Calculated properties

BEEF-vdW predicts that C replacing Se in 2H-tantalum(IV) selenide (site fraction 1/16) has a DOS near EF (about ±0.4 eV) of 0.518 states/eV per atom.
HSE06 predicts that rhombohedral BeCd4SSe4 in R3m, rhombohedral has a formation energy of -0.7 eV atom⁻¹.
HSE06+D3(BJ) predicts that Hf2VS3Se3 in Cm has a magnetic moment per atom of 0.1 μ_B/atom.
PBEsol predicts that monoclinic Ba3Hf3AsP5 in Cm, monoclinic has a volume of 24 Å3/atom.
PBEsol gives a neutral missing Br atom (4-fold site) in a sheet of Y2OBr2 (cell size N_atoms = 20) (remark: doubtful) a vacuum work function of 3.9 eV.
r2SCAN+D3(BJ)-ATM predicts that a neutral missing In atom (site 1 of 4) in monoclinic In4Ga3AlP8 in Pm, monoclinic (32 atoms per supercell, pure elements as reference) (remark: doubtful) has a formation energy of 4.3 eV.
HISS+SOC predicts that orthorhombic barium zinc oxide(100) in Pnma, orthorhombic (film thickness 11.9 Å) has an electron affinity χ of 1.4 eV.
PBEsol+DMFT gives the (100) surface of MnFe3 in I4/mmm (3.4 Å film) a maximum PM-phase persistent d-shell moment of 3.782 μ_B and a largest instantaneous d-shell moment m_inst of 3.887 μ_B.
r2SCAN+SOC gives tetragonal BaCaZn(110) in P4/mmm, tetragonal (film thickness 10.9 Å) a vacuum work function of 2.6 eV.
PBEsol predicts that Gd replacing Nb in monoclinic wolframite scandium orthoniobate (site fraction 1/4) has a lattice parameter a of 4.896 Å, a b lattice parameter of 5.691 Å, a lattice constant c of 5.156 Å, an average of the 6 shortest interatomic distances from the doping site of 2.231 Å and a volumetric strain based on volume per atom of 4.015 %.
r2SCAN predicts that tetragonal Fe4Co7Pt3 in P4mm, tetragonal (remark: doubtful: it includes the strain energy of another functional's geometry) has a formation energy of -0.2 eV atom⁻¹.
HSE06 predicts that orthorhombic ordered InSe0.5S0.5(110) in Pmn21, orthorhombic (film thickness 7.6 Å) has a theoretical band gap Eg of 1.5 eV.
r2SCAN predicts that a neutral C vacancy (site 1 of 3) in Hf8C5N3 in R-3m (32-atom cell) has a mean outward displacement of first-shell atoms from the defect site of 0.050 Å and a largest displacement of a host atom of 0.052 Å.
r2SCAN gives S substituting for I in SrFeO6I in P312 (1 in 6) (remark: not the ground state) a lattice parameter a of 5.141 Å, a lattice constant c of 5.341 Å, an average of the 6 shortest interatomic distances from the doping site of 1.673 Å and a volumetric strain based on volume per atom of -2.510 %.
vdW-DF2 predicts that tetragonal AuZn2Ga(110) in P4/mmm, tetragonal (film thickness 7.4 Å) has a theoretical band gap Eg of 0.0 eV.
B1WC predicts that a neutral Ba vacancy (3-fold site) in Ba2GaSnP in P-1 (30-atom cell) (remark: doubtful: a hybrid seldom loses a moment, so this one has probably kept a false state from its start) has a theoretical width of the largest electronic gap close to EF of 0.275 eV, a theoretical HOMO-LUMO gap of 0.000 eV, a net spin magnetic moment per cell of 0.009 μ_B and a largest local spin magnetic moment μ_spin of 0.009 μ_B.